DFT results

isolated slab with 5 metal-atom layers built from bulk P21/c Hf0.5Zr0.5O2 in the (010) orientation, Hf/Zr/Hf/Zr plane sequence, bare faces by r2SCAN on r2SCAN+rVV10 geometries (remark: not checked against measurements; it may have no barrier to the lower form; only metastable) -> surface formation energy (mean of both faces) 1.82 J/m2, excess energy over the monoclinic bulk crystal (space group P21/c) 602.6 meV per cation, abs. face-to-face vacuum-level offset 0.18 eV
vacuum-separated HfO2 (101) slab containing 6 cation planes and constructed from the non-centrosymmetric orthorhombic structure (space group Pca2_1), polarization along c, 1 F⁻ adsorbed on the positive surface and 1 O replaced by F on the negative surface per 36 Å² cell by HSE06 on r2SCAN+rVV10 geometries (remark: not checked against measurements) -> surface formation energy (mean of both faces, relative to the crystal and free HF and H2O at 0 K) 0.99 J/m2, relative energy ΔE with the bulk m-phase (P21/c) and isolated HF and H2O at 0 K as reference states 447.9 meV per cation, polymorph energy of the bulk from which the slab was cut, measured from the monoclinic (P21/c) bulk 72.4 meV per cation, energy change relative to the clean slab per surface charge pair added, with HF uptake and H2O release (negative if favourable) -4.243 eV, E_vac at the face with positive polarisation charge referenced to E_vac at the face with negative polarisation charge -0.38 eV, ionisation potential shift relative to the clean slab (measured from the bulk valence band maximum, averaged over the two faces) 0.84 eV
vacuum-separated ZrO2 (001) slab containing 6 cation planes and constructed from the tetragonal structure (space group P42/nmc), top and bottom surfaces each with 1 × (3 O removed, 2 N put in their place) per 26 Å² in-plane cell, indices in the 3.6 × 3.6 × 5.2 Å basis by one-shot HSE06 on r2SCAN+rVV10 orbitals and geometries (remark: not checked against measurements; it may have no barrier to the lower form; only metastable) -> surface formation energy (mean of both faces, relative to the crystal and free NH3 and H2O at 0 K) 4.89 J/m2, relative energy ΔE with the bulk m-phase (P21/c) and isolated NH3 and H2O at 0 K as reference states 1410.9 meV per cation, energy of the substituted film plus released H2O minus that of the bare film plus consumed NH3, per 3 O replaced by 2 N 5.838 eV, ionisation potential shift relative to the clean slab (measured from the bulk valence band maximum, averaged over the two faces) -1.98 eV